First-principles data

Formula & System & Method & Remark & (+1/-1) charge transition level above the VBM of monolayer WSe$_2$ [eV] \\
\hline
interstitial H near the interface of amorphous HfO2 on monolayer WSe2 & 0.3 Å into the monolayer WSe2 from interface 1, bonded to 1 O at charge +1, bonded to 1 Hf at charge -1 & TASK & one site in one model; its depth differs with its charge; the same calculation in HSE06 missed its lab check & 1.18 \\